Calculated properties

| crystal | space group | case | functional | work function Φ [eV] |
|---|---|---|---|---|
| orthorhombic Ga4CoCa (001) surface | Pmma | 20.3 Å thin film | DFT (PBEsol) | 3.2 |
| cubic GaInYLa (110) surface | F-43m | 5.3 Å thin film | optB88-vdW | 3.3 |